In experiments on Fe (γ, Fm-3m), the ordered moment is 0.7 μB (for Fe, neutron diffraction). Calculations on tetragonal elemental iron (Fe) in I4/mmm with AM05 yield a density of states within about 0.4 eV of the Fermi level of 1.329 states/eV per atom and a largest spin moment on one atom of 1.464 μB.

With DFT-PBE, we obtain for trigonal Ge2Sn in P3m1 (-0.75% equibiaxial strain in (0001)) a density of states within about 0.4 eV of the Fermi level of 0.151 states/eV per atom and a mean in-plane stress, positive in tension of -0.790 GPa.

With DFT-r2SCAN, we obtain for VNbMo2O10 in P4mm a density of states within about 0.4 eV of the Fermi level of 0.202 states/eV per atom, a spin polarisation near the Fermi level of -27.67 % and a largest spin moment on one atom of 0.800 μB.

Calculations on orthorhombic TiV2NbSi8 in Pmm2 (+2% equibiaxial strain in (001)) with DFT-PBEsol yield a density of states within about 0.4 eV of the Fermi level of 0.566 states/eV per atom.

Calculations on cubic chromium diselenide (CrSe2) in Pa-3 with DFT (LDA) yield a density of states within about 0.4 eV of the Fermi level of 0.419 states/eV per atom, a spin polarisation near the Fermi level of -31.41 % and a largest spin moment on one atom of 2.256 μB.

Calculations on hexagonal TaMoPt2Se8 in P-6m2 with GFN1-xTB (tight binding) (remark: doubtful: it relaxed to a cell whose proportions differ from the given one's by over 8%) yield a density of states within about 0.4 eV of the Fermi level of 0.698 states/eV per atom.

With DFT-r2SCAN, we obtain for Mg4As2S in P-6m2 (P-6m2 order with 50% unlike pairs) a density of states within about 0.4 eV of the Fermi level of 0.226 states/eV per atom.

With DFT-r2SCAN, we obtain for orthorhombic RuCo11 in Pmm2 (-3% equibiaxial strain in (001), other strain components zero) a density of states within about 0.4 eV of the Fermi level of 0.823 states/eV per atom, a spin polarisation near the Fermi level of -55.84 % and a largest spin moment on one atom of 1.908 μB.

When unstrained HgCr2S4 (Fd-3m) is measured, the ordered moment is 2.71 μB (for Cr, 4.2 K). Calculations on cubic mercury thiochromite (HgCr2S4) in Fd-3m (+0.5% uniaxial strain parallel to [001]) with DFT-PBE yield a density of states within about 0.4 eV of the Fermi level of 0.049 states/eV per atom, a spin polarisation near the Fermi level of 39.29 % and a largest spin moment on one atom of 3.026 μB.

Calculations on monoclinic Pt4Pd3NiSi8 in Pm with TPSS yield a density of states within about 0.4 eV of the Fermi level of 0.266 states/eV per atom.

Calculations on tetragonal CoAgAl2 in P4/mmm (FM) with DFT (LDA) yield a density of states within about 0.4 eV of the Fermi level of 0.434 states/eV per atom, a spin polarisation near the Fermi level of -0.21 % and a largest spin moment on one atom of 0.372 μB.

With GFN1-xTB (tight binding), we obtain for monoclinic NbW3S5Se3 in Pm (+0.75% equibiaxial strain in (001)) a density of states within about 0.4 eV of the Fermi level of 0.365 states/eV per atom.

Calculations on orthorhombic Cu12Sn3Sb in Pmm2 (lattice parameters set to Ag12Sn3Sb values) with DFT-PBEsol yield a density of states within about 0.4 eV of the Fermi level of 0.338 states/eV per atom.

Calculations on trigonal Sn2GeC5 in P3m1 with DFT-r2SCAN yield a density of states within about 0.4 eV of the Fermi level of 0.139 states/eV per atom.

Calculations on Y2Zn17 in R-3m (+2.4% uniaxial strain along [0001], other dimensions held) with DFT-PBEsol yield a density of states within about 0.4 eV of the Fermi level of 0.239 states/eV per atom, an energy relative to the unstrained cell of 4.484 meV/atom and a uniaxial stress, positive in tension of 4.118 GPa.

With rev-vdW-DF2, we obtain for orthorhombic CuNiSeTe in Pmm2 a density of states within about 0.4 eV of the Fermi level of 0.856 states/eV per atom.

With LAK, we obtain for trigonal Al6N5Sb in P3m1 (remark: doubtful) a density of states within about 0.4 eV of the Fermi level of 0.090 states/eV per atom.

With r2SCAN+SOC, we obtain for Zr3Ti4N7 in C2/m (-0.8% uniaxial strain along [001]) a density of states within about 0.4 eV of the Fermi level of 0.391 states/eV per atom.

Calculations on trigonal CSi2 in P3m1 with DFT-PBEsol yield a density of states within about 0.4 eV of the Fermi level of 0.304 states/eV per atom.

With vdW-DF-C09, we obtain for tetragonal tin(II) oxide a density of states within about 0.4 eV of the Fermi level of 0.048 states/eV per atom.

Calculations on hexagonal W3AlC2 in P63/mmc (+2.25% equibiaxial strain in (0001), other strain components zero) with DFT-PBE yield a density of states within about 0.4 eV of the Fermi level of 0.612 states/eV per atom.

Calculations on orthorhombic Mo3ReS8 in Imm2 ([001]–[010] shear strain: +1.8%) with PBE+D3(BJ) yield a density of states within about 0.4 eV of the Fermi level of 0.241 states/eV per atom, an energy relative to the unstrained cell of 0.381 meV/atom and a shear stress of 0.390 GPa.

With DFT-PBE, we obtain for TiTaNbC3 in P3m1 a density of states within about 0.4 eV of the Fermi level of 0.326 states/eV per atom and an energy relative to the P-3m1 order with 33% unlike pairs of -0.644 meV/atom.

Calculations on orthorhombic HfNb2CN2 in Immm with DFT-PBEsol yield a density of states within about 0.4 eV of the Fermi level of 0.393 states/eV per atom.